[r2SCAN+rVV10] monoclinic Cu2GeS3(010) with a cubic HoMg(110) overlayer (remark: this method failed a lab check: work of separation): work of separation = 2.71 J/m²
[r2SCAN+rVV10] Ca(111) on ZrC(001) (rock salt structure): work of separation = 1.69 J/m², work of adhesion W_ad (at most 2γ_metal) = 1.12 J/m², θ_c = 0 degrees, vertical distance across the interface = 2.43 Å
[r2SCAN+rVV10] trigonal SrMg2As2(0001) with a hexagonal Ta5N6(0001) overlayer: shortest nearest-neighbour distance across the interface = 2.07 Å, interface dipole (ID) = 1.04 eV
[r2SCAN with HSE06 band edges] TiSi on a Ga2AsP(001) substrate (remark: this method failed a lab check: a barrier's change between two contacts on one III–V crystal; this method failed a lab check: a barrier's change between two nitrides or other such compounds on Si or Ge): n-type SBH = 0.935 eV, p-type SBH = 0.872 eV
[r2SCAN+rVV10] P63/mmc MoSe2(0001) on P4/nmm LaOBr(001): work of separation = 0.245 J/m², shortest nearest-neighbour distance across the interface = 3.69 Å, interface dipole (ID) = 0.00784 eV
[r2SCAN+rVV10] W(110) [Im-3m] with a tetragonal CoPt(101) overlayer: work of separation = 5.09 J/m², shortest nearest-neighbour distance across the interface = 2.45 Å, Φ(CoPt) − Φ(W) = 0.210 eV
[r2SCAN+rVV10] cubic Cu(100) with a tetragonal ZrSiS(001) overlayer, fit 2: work of separation = 1.46 J/m², shortest nearest-neighbour distance across the interface = 2.20 Å, Φ(ZrSiS) − Φ(Cu) = 0.259 eV
[HSE06 with spin–orbit coupling] In0.0625Al0.5Ga0.4375Sb/Ga0.75Al0.25Sb heterojunction, coherently strained to (110)-oriented GaSb: conduction band offset E_c(Ga0.75Al0.25Sb) − E_c(In0.0625Al0.5Ga0.4375Sb) = -0.140 eV, valence band offset E_v(In0.0625Al0.5Ga0.4375Sb) − E_v(Ga0.75Al0.25Sb) = -0.0730 eV, calculated band gap of In0.0625Al0.5Ga0.4375Sb = 1.10 eV, calculated band gap of Ga0.75Al0.25Sb = 0.886 eV
[r2SCAN] Mo2N (I41/amd), (001)-oriented surface: surface energy per unit area = 1.96 J/m²
[r2SCAN+rVV10] Im-3m Ta(110) on Pnma CaTiO3(010), fit 4: shortest nearest-neighbour distance across the interface = 2.06 Å, interface dipole (ID) = 0.921 eV
[r2SCAN+rVV10] orthorhombic SrTa2O6(100) with a hexagonal WC(10-11) overlayer (remark: this method failed a lab check: work of separation): work of separation = 1.89 J/m²
[r2SCAN+rVV10] vertical In2Se3-tet/PtO2 heterostructure of monolayers: areal binding energy = 14.2 meV/Å², d_interlayer = 3.01 Å, interfacial dipole shift = -0.222 eV
[r2SCAN+rVV10] P-3m1 Pr2O3(0001) on P42/mnm TiO2(110): work of separation = 1.71 J/m², shortest nearest-neighbour distance across the interface = 1.77 Å, interface dipole (ID) = -0.851 eV
[r2SCAN+rVV10] cubic BAs(110) with a hexagonal La(0001) overlayer: shortest nearest-neighbour distance across the interface = 2.49 Å, interface dipole (ID) = -1.75 eV
[r2SCAN+rVV10] monoclinic NbSe3(001) with a cubic YNi2(110) overlayer: work of separation = 2.37 J/m², shortest nearest-neighbour distance across the interface = 2.25 Å
[r2SCAN] D019 Ti3In (P63/mmc): crystallographic density D_x = 5.97 g/cm³, energy relative to the most stable decomposition products = 20 meV per atom, cohesive energy per atom = 4.29 eV per atom